* Ba7MgW8O32 (P1), (1-11) surface: r2SCAN meta-GGA surface energy γ 0.50 J m⁻²
* lanthanum indium iodide (LaIn$_3$I$_6$) (P2$_1$/c, monoclinic), (11-3) facet: r²SCAN+rVV10 surface energy γ 0.20 J m⁻²